At the r2SCAN+rVV10//rev-vdW-DF2 level, adsorbed CH3C(CH2)NH2 on Si-terminated CoSi2(111) (remark: the same calculation in rev-vdW-DF2 missed its lab check) shows an adsorption energy, with more negative values meaning stronger binding of -1.41 eV and a ΔEf (vs. CH4(g), NH3(g), H2(g)) of 2.23 eV.
At the DD-PBE0 + transition-state theory with r2SCAN prefactors level, amorphous indium gallium zinc oxide (In:Ga:Zn = 2:1:3 in atomic ratio) with interstitial hydrogen (simulation cell of 162 atoms, sample ID 1) (remark: a learned potential made the glass; the activation energy is too high, to judge by measurements) shows an activation energy for defect diffusion (charge +1, 100–400 °C) of 1.38 eV and a log10 D0 (cm²/s), q = +1, 100–400 °C of -1.5.
At the GGA-PBEsol level, H_{i} diffusion in hexagonal GaN (path: the lowest for long-range travel within one plane, charge +1) (remark: a rival form or path lies close; not checked against measurements) shows a migration volume (positive if pressure raises the barrier) of -4.4 Å^3, a dE_m/dε for in-plane biaxial strain, (001) plane (ε > 0 in tension) of 87 meV/%, a minimum strain derivative of the migration barrier over orientations, uniaxial stress along [100] (tensile strain positive) of -4 meV/% and a maximum strain derivative of the migration barrier over orientations, uniaxial stress along [100] (tensile strain positive) of 96 meV/%.
According to r2SCAN+rVV10 + transition-state theory with a kT/h prefactor, O vacancy near the amorphous Al2O3/amorphous InGa3Zn2O8 interface (4.9 Å into the amorphous InGa3Zn2O8 from interface 1, total charge 0, reaction: the O vacancy + H2 → 2 H on its cations) (remark: one path at one site in one model; not checked against measurements) has a base-10 logarithm of the zero-point-corrected forward rate in s⁻¹ at 125 °C of 3.9, a base-10 logarithm of the zero-point-corrected forward rate in s⁻¹ at 400 °C of 7.8, a zero-point-corrected log10 of the reverse reaction rate in s⁻¹ at 125 °C of 0.7 and a zero-point-corrected log10 of the reverse reaction rate in s⁻¹ at 400 °C of 5.9.
At the harmonic transition-state theory on r2SCAN+rVV10//rev-vdW-DF2 level, the reaction HCO* → CH* + O* on Ru/Si-terminated CsCl-type RuSi(110) (remark: the same calculation in rev-vdW-DF2 missed its lab check on barriers) shows a log10 of the forward rate coefficient in s⁻¹ at 200 °C of 2.6, a log10 of the forward rate coefficient in s⁻¹ at 300 °C of 4.3, a log10 of the forward rate coefficient in s⁻¹ at 400 °C of 5.5 and a log10 of the backward rate constant in site⁻¹ s⁻¹ at 300 °C and unit coverages of -0.3.
At the HSE06 (partly with r2SCAN force constants) + T-matrix and Boltzmann transport level, the point defect Al_{In} in rhombohedral zinc indium gallium oxide (ZnInGaO4) (space group R3m) (direction-averaged, ordered cell, neutral charge state, n_def = 1×10^20 cm^-3) (remark: the same calculation in r2SCAN missed its lab check; the real, disordered material conducts heat much less well; probably a little high, from the phonon mesh) shows a lattice thermal conductivity suppression (1 − κL/κL,0) at 300 K of 7.5 % and a 1/κ_defective − 1/κ_pristine at 300 K of 3.2 m K/kW.
At the r²SCAN level, an O atom (bonded to 2 In and 1 Ga; 3.39 Å from the defect) at an O vacancy holding two H (charge +2; as one H on metal and a hydroxyl; the missing O was bonded to 2 In and 1 Ga; nearest metals Ga at 1.9 Å, In at 2.3 Å, In at 2.3 Å, Ga at 3.6 Å and In at 3.7 Å) in amorphous In-Ga-O with In:Ga = 1:1 (remark: such values missed their lab check; a learned potential made the glass) shows a ¹⁷O QCC (C_Q) of 5.39 MHz and a η (EFG) of 0.52.
According to PW6B95-D3(BJ)//ωB97X-D3(BJ), the gas-phase ligand exchange Ru(C2H5)Cp(CO)2 + SiH3N(CH3)2 → Ru(N(CH3)2)Cp(CO)2 + SiH3CH2CH3 (remark: not checked against measurements; part of the path wasn't followed, so the barrier may be higher) has a relative enthalpy ΔH of the singlet TS at 298 K (separated reactants as zero) of 239.5 kJ/mol.
According to ωB97M-V//ωB97X-D3(BJ), gaseous CoO(OH)2 (name: dihydroxooxocobalt) (remark: the doublet is spin-contaminated, so the true gap may differ much) has an electronic energy of the S = 1/2 state relative to the S = 3/2 state of 0.44 eV.
At the LDA level, Pca21-phase ZrO2 doped with 6.25% Gd and 3.12% Si (cation-site basis) and containing 1.56% compensating O vacancies (O-site basis) (zero stress, one Zr29Gd2SiO63 special quasirandom structure (SQS)) (remark: not checked against measurements) shows a mean optical dielectric constant of 5.35.
According to ωB97M(2)//PBE0-D3(BJ), the gas-phase reaction AlEt2Cl → AlEt2 + Cl (remark: not checked against measurements) has a BDE_298 of 513.9 kJ/mol.
According to r2SCAN+rVV10, p-toluidine adsorbed on a-Si3N4 slab terminated by NH2 (4.3 nm⁻²) and NH (4.3 nm⁻²) (supercell area of 1.16 nm²) (remark: not checked against measurements; one patch of a glass that a learned potential made; the slab has a lower form) has a ΔE_ads for the molecularly adsorbed state (negative = stable) of -0.91 eV.
According to PBEsol + defect scattering theory, the point defect Al_{Ni} in orthorhombic intermetallic Ni5Al3 (space group Cmmm) (Ni 4e site, a < b) (remark: not checked against measurements) has a direction-averaged residual resistivity per atomic percent in the dilute limit of 19.3 μΩ cm per at.%.
At the r2SCAN on HSE06 geometries level, Ge on Si's site next to a vacancy of Si in diamond cubic Si (space group Fd-3m) (charge +1, spin 1/2, about Cs symmetry, nucleus: Si with 3 Si at 2.34 to 2.37 Å, 3.86 Å from the atom with the most spin, mean of 2 alike) (remark: sensitive to the k-mesh; rough, as it's sensitive to the k-mesh; the isotropic part lacks core polarization) shows an isotropic part of the ²⁹Si hyperfine tensor of -27.1 MHz and a ²⁹Si dipolar hyperfine coupling T (A∥ = a_iso + 2T) of -1.53 MHz.
At the r2SCAN+rVV10 level, the reaction HF(g) → F(surface) + 1/2 H2(g) on monolayer MoS2, after adsorbing 1.4 F per nm² (1.40 nm² cell) (remark: not checked against measurements) shows a mean energy change of the reaction on going from zero to this coverage of 1.87 eV.
According to rev-vdW-DF2, platinum vacancy in free-standing single-layer 1T-PtS2 (remark: not checked against measurements) has a formation energy of the neutral defect relative to bulk fcc Pt of 3.80 eV, a formation energy of the neutral defect under Pt-rich conditions of 3.80 eV and a formation energy of the neutral defect under S-rich conditions of 2.80 eV.
According to optB88-vdW//rev-vdW-DF2, the CH2C(C)C(C)CH2/Ru(10-15) adsorption system (remark: the same calculation in rev-vdW-DF2 missed its lab check) has a formation energy with CH4(g) and H2(g) as reference states of 4.98 eV.
At the LAK on r2SCAN geometries level, rhombohedral InGaZnO4 (R3m) with H substituting for 6.25% of the O (3.1×10²¹ dopants per cm³) (crystal with Ga and Zn in separate layers, periodic array of neutral dopants, site beside 1 Ga and 3 Zn, at the undoped r2SCAN lattice, no spin-orbit coupling) (remark: the same calculation in HSE06 missed its lab check) shows a computed electron-induced band gap change in the pristine host (jellium model, equal carrier density) of 0.034 eV, an optical band gap widening (undoped host, same electron concentration, jellium background) of 2.003 eV, an electron optical mass in the jellium-doped pure host at equal carrier density of 0.644 m0 and an unscreened Drude plasma energy with the dopants replaced by jellium at the same free-electron density of 2.56 eV.
At the rev-vdW-DF2//r2SCAN+rVV10 level, the reaction MgCl2* + CO(g) → MgCl2(CO)* at a top Mg atom (originally bonded to 5 O) on clean (100) surface of MgO (cell area 1.41 nm²) (remark: not checked against measurements; a state may be metastable) shows a ΔE_rxn for the ligand-uptake step of 0.16 eV.
At the binary-encounter-Bethe (BEB) theory on Hartree-Fock orbitals with an ωB97M-V threshold level, gaseous NBr (name: nitrogen monobromide) (remark: not checked against measurements; its ionization threshold is unsure) shows a 100 eV total electron ionisation (EI) cross-section of 5.11 Å², a 200 eV total electron ionisation (EI) cross-section of 4.01 Å², a 500 eV total electron ionisation (EI) cross-section of 2.33 Å² and a 1000 eV total electron ionisation (EI) cross-section of 1.40 Å².
At the r2SCAN+rVV10//rev-vdW-DF2 level, the reaction NHNH* → 2 NH* on W(110) (remark: not checked against measurements) shows a ΔrE for separately adsorbed species of -2.78 eV.
According to r2SCAN+rVV10, HfI4 adsorbed on a full inhibitor layer of butylphosphonic acid (bound by BuPO3H2 + OH* → PC4H10O3* + H2O; 3.4 per nm²), less one molecule per cell, on amorphous SiO2 film surface with an areal OH density of 4.1/nm² (supercell area of 1.45 nm²) (remark: one patch of a glass that a learned potential made; the slab has a lower form) has a shortest Hf–O distance between the molecule and an inhibitor (Hf in the molecule, O in the inhibitor) of 2.09 Å, a Δz of the precursor's Hf from the undisturbed layer's top heavy atom, positive above it of -2.5 Å and a net charge of the adsorbed molecule by Bader charge analysis of 0.01 e.
According to r2SCAN-D4//ωB97X-D3(BJ), gaseous NbH3 (name: niobium trihydride) (remark: not checked against measurements; a structure keeps a stray imaginary mode) has an IP_vert of 8.34 eV, an adiabatic ionisation energy of 8.12 eV, an EA (vertical) of 1.27 eV and an adiabatic electron affinity EA_ad of 1.44 eV.
At the HSE06 ΔSCF on r2SCAN+rVV10 geometries level, a surface O atom (bonded to H and 2 Zr; 0.1 Å above the adsorbate-free surface's top heavy atom) beside reacted HCOOH (split into CHO2 (on Zr) and H (on O)) on bare monoclinic ZrO2(-111) (coverage 0.75 per nm²) (remark: its lab check passed, but had no case like this; other products may be lower) shows an O 1s binding energy (referenced to the vacuum level of the adsorbate-free surface, calibrated to one measured line) of 536.74 eV and an O 1s CLS relative to the substrate component of 1.57 eV.
At the LDA level, a 3-layer stack of InSe in AbbA CaaC AbbA stacking (site letters run upward, anions uppercase, doped between two symmetric gate electrodes, Fermi statistics at 300 K, nuclei fixed, step = V_above − V_below with each vacuum potential extrapolated to mid-height between the outermost atoms) (remark: the same calculation in r2SCAN+rVV10 missed its lab check) shows a potential step at an electron density of 3×10¹³ cm⁻² of 0.0 mV.
At the ωB97M-V/SMD//B3LYP-D4 with no outer waters level, the stepwise complex formation [CoCl4(H2O)2]⁻ + Cl⁻ ⇌ [CoCl5(H2O)]²⁻ + H2O in water (remark: this method missed its lab check; the method's mean absolute error on like measurements is 8.1 log units; a closed shell was kept, though an open one is lower; a structure keeps a stray imaginary mode; a species may have a lower form) shows a log10 K_assoc at T = 25 °C of -1.3 and a standard molar Gibbs energy of reaction at 25 °C of 7.5 kJ/mol.
At the r²SCAN level, an O atom (bonded to 4 Ga; 2.87 Å from the defect) at an O vacancy (charge 0; the missing O was bonded to 2 Ga; nearest metals Ga at 1.3 Å, Ga at 1.6 Å, Ga at 3.0 Å, Ga at 3.5 Å and Ga at 3.7 Å) in Ga2O3 with an amorphous structure (remark: not checked against measurements; a learned potential made the glass; includes a lasting rearrangement of the glass; with the core hole its sign may differ) shows a ΔEB(O 1s, initial state) with respect to the pristine-film O average of 0.14 eV and an initial-state O 1s core-level binding energy shift relative to the same atom in the defect-free structure of -0.24 eV.
At the CCSD(T)//ωB97X-D3(BJ) level, the gas-phase ion-pair formation e⁻ + nPrSH → C2H5⁺ + CH2SH⁻ + e⁻ (parent molecule: 1-propanethiol) (remark: not checked against measurements) shows an Eth (thermochemical, 0 K) of 11.04 eV.
At the LAK on r2SCAN geometries level, 3C-SiC (F-43m) containing 3.0×10²¹ cm⁻³ of substitutional Te_Si (6.25% of the Si sublattice) (periodic charge-neutral doping, pristine r2SCAN lattice constants, SOC not included) (remark: not checked against measurements) shows a ΔE_VBM (doped minus undoped, host cores aligned) of -0.202 eV, an unfolded weight at the valence band edge Ev of 97 %, a fraction of the valence band edge state on tellurium of 1.8 %, a CBM energy of the doped crystal relative to the pristine CBM, after alignment at the host cores of -0.486 eV, a conduction-band-edge spectral weight after doping of 97 % and a percentage contribution of tellurium to the conduction band minimum (CBM) of 18 %.
According to r2SCAN on PBEsol geometries, randomly located silicon vacancy defects (V_Si) in orthorhombic titanium silicide (TiSi2) (space group Fddd) (c = 11.9/100 per lattice site, or 18% relative to Si sites only) (remark: the lattice partly rebuilt itself on relaxing; a cell changed shape, which a film might not allow; not fully relaxed) has an approximate percentage of the projected density of states at EF on Ti atoms of 86 % and an approximate percentage of the projected density of states at EF on Si atoms of 14 %.
At the optB88-vdW on rev-vdW-DF2 geometries level, an ordered monolayer of the thiol C12H26S (R-SH → RS* + ½ H2, R = dodecyl) on clean Rh(111) (packing density 5.36 molecules/nm², 1 per supercell) (remark: not checked against measurements) shows a reaction energy per molecule relative to the uncoated surface and gas-phase molecules (negative = favorable) of -3.09 eV.
According to ωB97M-V//ωB97X-D3(BJ), gaseous MoCl4(OH)⁺ (cation of: tetrachloro(hydroxo)molybdenum) has a spin multiplicity of the ground state of 1.